Simulation summary

1. extra H atom at an interstitial site near the amorphous ZrO₂/amorphous Al₂O₃ interface, within amorphous Al₂O₃, 1.4 Å off interface 2, attached to 1 O in charge state q = +1, to 1 Zr in charge state q = -1: DFT-HSE06 (remark: one site in one model; includes a wider rearrangement of the stack; its depth differs with its charge; this method missed its lab check) E(+1/-1) − EV, with EV of amorphous ZrO₂ 4.11 eV, thermodynamic transition level (+1/-1), energy below the conduction band minimum of amorphous ZrO₂ 0.95 eV, E(+1/-1) − EV, with EV of amorphous Al₂O₃ 3.76 eV, thermodynamic transition level (+1/-1), energy below the conduction band minimum of amorphous Al₂O₃ 1.68 eV
2. oxygen vacancy near the a-ZrO₂/a-SiO₂ interface, interface 2, depth 4.1 Å into a-SiO₂, 2 silicon neighbors: DFT-r2SCAN (remark: one site in one model; a metastable level in HSE06; not converged with the cell's size; the same calculation in HSE06 missed its lab check) E(+2/+1) − EV, with EV of amorphous ZrO₂ 2.25 eV